{"compound": "C on Si's site near the interface of nitrided SiO2 on the polar faces of 4H-SiC", "system": "1.1 Å into the 4H-SiC from interface 2, the C face, (000-1), of 4H-SiC against nitrided SiO2, at a site bonded to 2 C + 2 N", "method": "TASK", "remark": "one site in one model; includes a wider rearrangement of the stack; the same calculation in HSE06 missed its lab check", "(0/-1) charge transition level above the VBM of 4H-SiC [eV]": 1.36}
{"compound": "near-interface carbon interstitial in Al2O3/4H-SiC(0001)", "system": "4.4 Å deep in a-Al2O3 on C-face 4H-SiC (000-1), interface 2, bonded to 1 Al and 2 O in charge state +2, to 3 Al and 1 O in charge state -2", "method": "HISS", "remark": "one site in one model; a metastable level in HSE06; includes a wider rearrangement of the stack; not converged with the cell's size; the same calculation in HSE06 missed its lab check", "(+2/+1) charge transition level above the VBM of 4H-SiC [eV]": 2.30, "(+1/0) charge transition level above the VBM of 4H-SiC [eV]": 1.35}